First-principles data

unsupported 6-cation-layer (100) slab cleaved from ferroelectric o-HfO₂ (Pca21), c as the polar axis, uptake of 2 HF per surface in a 25 Å² cell | r2SCAN+rVV10 (remark: not checked against measurements) | interlayer separation Δz between cation planes 1 and 2 (plane 1 at the surface, two-face average): 2.623 Å | interlayer separation Δz between cation planes 2 and 3 (plane 1 at the surface, two-face average): 2.612 Å | interlayer separation Δz between cation planes 3 and 4 (plane 1 at the surface, two-face average): 2.612 Å
a free-standing (001) film of 8 cation layers cut from polar orthorhombic (Pca21) ZrO2, polar axis c, with 2 H2O taken up on each face and 1 × (H⁺ taken off on the positive face and H⁺ added on the negative face) per 27 Å² cell | r2SCAN+rVV10 (remark: not checked against measurements) | cation sublattice layer spacing L1–L2 (L1 at the positive face of the polarization P): 2.535 Å | cation sublattice layer spacing L2–L3 (L1 at the positive face of the polarization P): 2.527 Å | cation sublattice layer spacing L3–L4 (L1 at the positive face of the polarization P): 2.537 Å | cation sublattice layer spacing L4–L5 (L1 at the positive face of the polarization P): 2.538 Å | cation sublattice layer spacing L5–L6 (L1 at the positive face of the polarization P): 2.537 Å | cation sublattice layer spacing L6–L7 (L1 at the positive face of the polarization P): 2.546 Å
M-phase (P21/c) Hf₀.₅Zr₀.₅O₂ (1̄01) film with 8 layers of metal ions and vacuum on both sides, hafnium and zirconium occupying alternate planes, 3 NH₃ added to each face of the 35 Å² cell | r2SCAN+rVV10 (remark: not checked against measurements) | interlayer separation Δz between cation planes 1 and 2 (plane 1 at the surface, two-face average): 1.893 Å | interlayer separation Δz between cation planes 2 and 3 (plane 1 at the surface, two-face average): 2.026 Å | interlayer separation Δz between cation planes 3 and 4 (plane 1 at the surface, two-face average): 1.992 Å | interlayer separation Δz between cation planes 4 and 5 (plane 1 at the surface, two-face average): 1.978 Å
unsupported (100) nanosheet of 6 cation layers taken from the θ polymorph of Al₂O₃ (C2/m), indexed using lattice parameters 11.8, 2.9 and 5.6 Å, 2×1 simulation cell, 1 H₂O per 33 Å² added to each of the two surfaces | r2SCAN+rVV10 (remark: not checked against measurements) | interlayer separation Δz between cation planes 1 and 2 (plane 1 at the surface, two-face average): 2.842 Å | interlayer separation Δz between cation planes 2 and 3 (plane 1 at the surface, two-face average): 2.853 Å | interlayer separation Δz between cation planes 3 and 4 (plane 1 at the surface, two-face average): 2.843 Å
free-standing brookite TiO₂(111) slab with 3 cation layers, hkl relative to a 9.2 Å × 5.4 Å × 5.1 Å cell, unpassivated | r2SCAN+rVV10 (remark: not checked against measurements) | interlayer separation Δz between cation planes 1 and 2 (plane 1 at the surface, two-face average): 3.449 Å